{"compound": "Cu2MoSe4", "space_group": "I-42m", "system": "neutral Cu vacancy, 35-atom cell, from the pure elements", "method": "rVV10", "defect formation energy [eV]": 1.08}
{"compound": "triclinic Mg5Pt3", "space_group": "P-1", "system": "neutral Mg vacancy (V(Mg)) (site 2 of 3), supercell of 32 atoms, under platinum-rich conditions", "method": "PBEsol", "defect formation energy [eV]": 1.17}
{"compound": "Pd2Ni12Ge7", "space_group": "P-6", "system": "neutral Pd vacancy (site 1 of 2), 42-atom cell, from the pure elements", "method": "optB86b-vdW", "remark": "doubtful: it includes the strain energy of another functional's geometry", "defect formation energy [eV]": 1.17}
{"compound": "hexagonal Nb2GaN", "space_group": "P6_3/mmc", "system": "neutral Nb on the Ga site (Nb(Ga)), relative to the pure elements, supercell of 32 atoms", "method": "HSE06", "remark": "doubtful: it includes the strain energy of another functional's geometry", "defect formation energy [eV]": 0.99}
{"compound": "SnO2", "space_group": "Pnma", "system": "neutral H interstitial, 48-atom cell, O-rich", "method": "r2SCAN", "defect formation energy [eV]": -0.12}
{"compound": "tetragonal Mg4RhGa", "space_group": "I4/mcm", "system": "neutral Rh vacancy (V(Rh)), relative to the pure elements, supercell of 24 atoms", "method": "r2SCAN+rVV10", "remark": "doubtful: it includes the strain energy of another functional's geometry", "defect formation energy [eV]": 2.11}
{"compound": "ScAgSn2Se4", "space_group": "P2/m", "system": "neutral Sn vacancy (site 1 of 2), 32-atom cell, from the pure elements", "method": "HSE06", "remark": "doubtful: it includes the strain energy of another functional's geometry", "defect formation energy [eV]": -0.53}
{"compound": "cubic ScNi4Au", "space_group": "F-43m", "system": "neutral Au vacancy (V(Au)), relative to the pure elements, supercell of 24 atoms", "method": "OFR2", "remark": "doubtful: it includes the strain energy of another functional's geometry", "defect formation energy [eV]": 2.24}
{"compound": "tetragonal ScPd5S", "space_group": "P4/mmm", "system": "neutral S vacancy (V(S)), relative to the pure elements, supercell of 28 atoms", "method": "PET-OMAD-S (machine-learned potential)", "defect formation energy [eV]": 1.79}
{"compound": "tetragonal Mg2LaSi2", "space_group": "P4/mmm", "system": "neutral Si on the Mg site (Si(Mg)), relative to the pure elements, supercell of 40 atoms", "method": "MACE-MPA-0 (machine-learned potential)", "defect formation energy [eV]": 0.77}
{"compound": "tetragonal TaIr2Cu", "space_group": "P4/mmm", "system": "neutral Cu vacancy (V(Cu)), relative to the pure elements, supercell of 32 atoms", "method": "PET-OMat-S (machine-learned potential)", "defect formation energy [eV]": 1.86}
{"compound": "monoclinic Al6N4PSb", "space_group": "Cm", "system": "neutral Al vacancy (V(Al)) (site 1 of 6), relative to the pure elements, supercell of 24 atoms", "method": "HSE06", "remark": "doubtful: it includes the strain energy of another functional's geometry", "defect formation energy [eV]": 2.39}
{"compound": "Rh7Co2", "space_group": "P-31m", "system": "neutral Co vacancy, 27-atom cell, Rh-rich", "method": "PBEsol", "remark": "not the ground state", "defect formation energy [eV]": 2.21}
{"compound": "tetragonal Sr2Ti2O5", "space_group": "P4/mmm", "system": "neutral Ti vacancy (V(Ti)), relative to the pure elements, supercell of 36 atoms", "method": "SevenNet-0 (machine-learned potential)", "defect formation energy [eV]": 1.60}
{"compound": "monoclinic Ba4Au5Ge3", "space_group": "Cm", "system": "neutral Ge vacancy (V(Ge)) (next to 3 Au), relative to the pure elements, supercell of 36 atoms", "method": "r2SCAN", "defect formation energy [eV]": 1.19}
{"compound": "HfTa3C2", "space_group": "P63/mmc", "system": "neutral Hf vacancy, 48-atom cell, from the pure elements", "method": "r2SCAN", "defect formation energy [eV]": 3.10}
{"compound": "tetragonal HfCrAl6", "space_group": "P4/mmm", "system": "neutral Cr vacancy (V(Cr)), relative to the pure elements, supercell of 32 atoms", "method": "HSE06", "remark": "doubtful: it includes the strain energy of another functional's geometry", "defect formation energy [eV]": 1.76}
{"compound": "tetragonal CaPt2B2C", "space_group": "I4/mmm", "system": "neutral Pt on the B site (Pt(B)), relative to the pure elements, supercell of 30 atoms", "method": "r2SCAN", "defect formation energy [eV]": 2.99}
{"compound": "Hf2ZrNi4Si4", "space_group": "C2/m", "system": "neutral Si interstitial, 33-atom cell, from the pure elements", "method": "HSE06", "remark": "doubtful: it includes the strain energy of another functional's geometry", "defect formation energy [eV]": 2.57}
{"compound": "hexagonal Y4SnC2Bi", "space_group": "P-6m2", "system": "neutral C vacancy (V(C)), relative to the pure elements, supercell of 32 atoms", "method": "PET-OMAD-S (machine-learned potential)", "defect formation energy [eV]": 1.18}
{"compound": "NaBa3Ru2O9", "space_group": "P-3m1", "system": "neutral C interstitial, 30-atom cell, from the pure elements", "method": "rev-vdW-DF2", "remark": "doubtful: it includes the strain energy of another functional's geometry", "defect formation energy [eV]": 2.28}
{"compound": "tetragonal BaCa4Zn", "space_group": "P4/mmm", "system": "neutral H at an interstitial site (H(i)), relative to the pure elements, supercell of 24 atoms", "method": "SOGGA", "remark": "doubtful: it includes the strain energy of another functional's geometry", "defect formation energy [eV]": -0.75}
{"compound": "tetragonal ScV2Ga4", "space_group": "I4/mmm", "system": "neutral Ga on the vanadium site (Ga(V)), relative to the pure elements, supercell of 28 atoms", "method": "PBEsol", "defect formation energy [eV]": 1.11}
{"compound": "Cu8In3Sn", "space_group": "Cm", "system": "neutral Cu vacancy (site 4 of 4), 36-atom cell, from the pure elements", "method": "MACE-MPA-0 (machine-learned potential)", "defect formation energy [eV]": 0.67}
{"compound": "monoclinic V2Ru3Ir3", "space_group": "Pm", "system": "neutral Ir vacancy (Vac(Ir)) (site 1 of 3), relative to the pure elements, supercell of 32 atoms", "method": "r2SCAN", "defect formation energy [eV]": 3.03}
{"compound": "orthorhombic Ru3NiAl6", "space_group": "Amm2", "system": "neutral Ru vacancy (V(Ru)) (next to 9 Al, 4 Ni and 1 Ru), relative to the pure elements, supercell of 30 atoms", "method": "r2SCAN+SOC", "remark": "doubtful: it includes the strain energy of another functional's geometry", "defect formation energy [eV]": 1.69}
{"compound": "tetragonal Cd4OF6", "space_group": "P4_2/nmc", "system": "neutral F vacancy (V(F)) (site 1 of 2), relative to the pure elements, supercell of 44 atoms", "method": "r2SCAN", "defect formation energy [eV]": 4.62}
{"compound": "rhombohedral PtAgF6", "space_group": "R-3", "system": "neutral Pt on the Ag site (Pt(Ag)), relative to the pure elements, supercell of 32 atoms", "method": "PBEsol", "defect formation energy [eV]": 1.35}
{"compound": "monoclinic C3Se2Cl4", "space_group": "P2_1/m", "system": "neutral Se vacancy (V(Se)), relative to the pure elements, supercell of 36 atoms", "method": "MACE-MPA-0+D3(BJ) (machine-learned potential)", "defect formation energy [eV]": 1.07}
{"compound": "PtGeS2Se", "space_group": "C2/m", "system": "neutral S-on-Ge antisite, 30-atom cell, from the pure elements", "method": "LDA", "remark": "doubtful: it includes the strain energy of another functional's geometry", "defect formation energy [eV]": 2.52}
{"compound": "ScHf2Co4Si4", "space_group": "C2/m", "system": "neutral Hf-on-Co antisite, 33-atom cell, from the pure elements", "method": "MACE-MPA-0 (machine-learned potential)", "defect formation energy [eV]": 1.83}
{"compound": "orthorhombic MgMnHfSe4", "space_group": "Imma", "system": "neutral Hf on the Mn site (Hf(Mn)), relative to the pure elements, supercell of 28 atoms", "method": "r2SCAN", "remark": "doubtful: it includes the strain energy of another functional's geometry", "defect formation energy [eV]": -0.66}